Calculated properties

1. CdZn2Te3 (space group Cc), Te vacancy, site 4a at 0.13 0.26 0.87, in the growth that favours it most: r2SCAN+rVV10 with HSE06 band edges (remark: further charges may be stable) energy of formation for net charge +2 with the electron chemical potential at the VBM 0.61 eV, energy of formation for net charge +1 with the electron chemical potential at the VBM 1.77 eV, energy of formation for net charge 0 with the electron chemical potential at the VBM 2.13 eV, energy of formation for net charge -1 with the electron chemical potential at the VBM 3.85 eV, energy of formation for net charge -2 with the electron chemical potential at the VBM 5.12 eV, energy of formation for net charge -3 with the electron chemical potential at the VBM 7.56 eV
2. cubic BeCd₃Te₄(2 1 0) surface (space group P4̄3m), terminated by a half-occupied layer of Cd, with Te, Cd (out of CdBe) and Te beneath and, on the other side, terminated by Be (out of CdBe), with Te, a half-occupied layer of Cd and Te beneath: r2SCAN+rVV10 γ_avg 0.46 J/m^2, directionally averaged mean tensile surface stress f 0.1 N/m
3. disilicon dinitride oxide (Si₂N₂O), Hᵢ migration, orthorhombic, -1 charge state: CCSD(T) embedded in RPA+ (remark: this method missed its lab check) E_mig for diffusion along [0 1 0] 0.95 eV
4. orthorhombic zinc gallium oxide (ZnGa₂O₄) (space group Imma), vacant zinc site (VZn), defect formation energy minimized over growth conditions: r2SCAN with HSE06 band edges (remark: further charges may be stable) energy of formation for net charge +2 with the electron chemical potential at the VBM 4.49 eV, energy of formation for net charge +1 with the electron chemical potential at the VBM 5.32 eV, energy of formation for net charge 0 with the electron chemical potential at the VBM 4.36 eV, energy of formation for net charge -1 with the electron chemical potential at the VBM 5.06 eV, energy of formation for net charge -2 with the electron chemical potential at the VBM 6.25 eV
5. triclinic W₄Gd₂O₁₅(0 0 1) surface (space group P1̄), terminated by 2 O, with 2 W beneath, from the bulk band edges: r2SCAN meta-GGA VBM depth below vacuum 9.55 eV
6. ZnₓMg₁₋ₓGeAs₂ (x = 0.25) (space group I4̄2d), random substitutional alloy: r2SCAN meta-GGA mean Zn–As NN distance 2.49 Å, mean Mg–As NN distance 2.60 Å
7. pyrite-type platinum diarsenide(1 1 1) surface, terminated by 3 As, with As beneath, from the bulk band edges: r2SCAN meta-GGA VBM depth below vacuum 5.21 eV
8. rhombohedral MnGe₆Se₈ (space group R3̄): HSE06 hybrid DFT theoretical single-layer band gap 0.95 eV
9. orthorhombic SnMg₂GeN₄ (space group Pmn2₁), vacant tin site (VSn): r2SCAN with HSE06 band edges (remark: further charges may be stable) number of unpaired electrons per defect of charge +4 0.00, number of unpaired electrons per defect of charge +3 1, number of unpaired electrons per defect of charge +2 0.00, number of unpaired electrons per defect of charge +1 1, number of unpaired electrons per defect of charge 0 0.00, number of unpaired electrons per defect of charge -1 3
10. LaTaO4 (space group Cmc21), interstitial La: r2SCAN with HSE06 band edges (remark: further charges may be stable; The perfect crystal gains by a distortion that a defect or a carrier set off in another calculation, so it is probably unstable at 0 K, and these numbers are for the undistorted form) number of unpaired electrons per defect of charge +3 0.00, number of unpaired electrons per defect of charge +2 1
11. rhombohedral PbMgAcI (space group R3̄m): HSE06 hybrid DFT theoretical single-layer band gap 1.08 eV
12. tetragonal SnGa₂MgN₄(1 0 1) surface (space group I4̄2m), terminated by a half-occupied layer of Mg, with N beneath: r2SCAN meta-GGA outward displacement of the outermost Mg atoms relative to the slab centre -0.29 Å